Within optB88-vdW//r²SCAN+rVV10, Hf(NO3)4 adsorbed on amorphous SiO2 with 4.1×10¹⁴ OH/cm² (cell footprint 1.45 nm²) (remark: not checked against measurements; one patch of a glass that a learned potential made; the slab has a lower form) is found to have a ΔE_ads for the molecularly adsorbed state (negative = stable) of -1.70 eV.
Isopropoxodimethylaluminium adsorbed on a full inhibitor layer of acetic acid (bound by AcOH → C2H3O2* + ½ H2; 7.4 per nm²), less one molecule per cell, on bare W(110) (1.48 nm² cell) was studied in optB88-vdW//r²SCAN+rVV10 (remark: not checked against measurements; a better pose may have been missed; the adsorbed precursor has a lower state, perhaps behind a barrier), where its ΔE_ads for the molecularly adsorbed state (negative = stable) equals -0.57 eV.
MoCl5 adsorbed on a full inhibitor layer of acetic acid (bound by AcOH + OH* → C2H3O2* + H2O; 5.4 per nm²), less one molecule per cell, on amorphous Al2O3 with 7.2×10¹⁴ OH/cm² (cell footprint 1.11 nm²) was studied in HSE06-D3(BJ)//r²SCAN+rVV10 (remark: not checked against measurements; includes a rearrangement of the surface; one patch of a glass that a learned potential made; the reference layer relaxed to a lower form; the slab has a lower form), where its ΔE_ads for the molecularly adsorbed state (negative = stable) equals -1.33 eV.
Within optB88-vdW//r²SCAN+rVV10, NH3 adsorbed on a full inhibitor layer of butanethiol (bound by BuSH → C4H9S* + ½ H2; 5.7 per nm²) on bare Ru(0001) surface (cell footprint 1.57 nm²) (remark: r2SCAN+rVV10 missed its lab check on layers' densities and losses; includes a rearrangement of the surface) is found to have a ΔE_ads for the molecularly adsorbed state (negative = stable) of 0.00 eV.
Within optB88-vdW//r²SCAN+rVV10, butanethiol adsorbed on TiN(111) fully covered by NH groups sitting where the next N atoms would be (cell footprint 0.93 nm²) (remark: not checked against measurements) is found to have a ΔE_ads for the molecularly adsorbed state (negative = stable) of -0.68 eV.
RuO4 adsorbed on β-Si3N4(0001) surface terminated with 6.0 OH nm⁻² and 6.0 NH nm⁻² (cell footprint 1.50 nm²) was studied in optB88-vdW//r²SCAN+rVV10 (remark: not checked against measurements; the slab has a lower form), where its ΔE_ads for the molecularly adsorbed state (negative = stable) equals -0.47 eV.